{"compound": "4H-SiC(0001) (top Si atoms each bonded to one H) after replacing 3.1 H/nm² with I", "system": "0.98 nm² supercell", "method": "RPBE//r2SCAN+rVV10", "remark": "on the hexagonally stacked one of this polytype's two terraces; r2SCAN+rVV10 missed its lab check on level shifts", "modification-induced vacuum level shift, measured against the potential deep inside the slab [eV]": 0.23}